HSE06 ΔSCF on r2SCAN geometries predicts that an O atom (neighbours Ga at 1.86 Å (which has 5 O), Ga at 2.01 Å (5 O), In at 2.11 Å (5 O); H at 2.21 Å; 2.21 Å from the defect) at an O vacancy holding one H (charge -1; as H on metal; the missing O was bonded to 1 In, 1 Ga and 1 Zn; nearest metals In at 1.5 Å, Ga at 1.6 Å, Ga at 2.6 Å, Ga at 3.5 Å and Ga at 3.6 Å) in InGaZnO4 with an amorphous structure (remark: not checked against measurements; a learned potential made the glass; the structure isn't a minimum in HSE06; metals trap two of the electrons, and in HSE06 such forms are almost never as stable as charge +1; without the cell's charged background, about 0.2 eV higher per unit of positive charge) has a ΔBE(O 1s) relative to the O mean in the defect-free film of -0.93 eV.